First-principles data

CaGeCl4 (C2)
functional: vdW-DF-cx
total magnetic moment per atom: 0.0 μB per atom

PdPtCu (I4mm)
functional: r2SCAN meta-GGA
total magnetic moment per atom: 0.0 μB per atom

Zn3S2F2 (C2/c)
functional: r²SCAN+rVV10
total magnetic moment per atom: 0.0 μB per atom

AuAs4 (P21/c)
functional: r2SCAN meta-GGA
total magnetic moment per atom: 0.0 μB per atom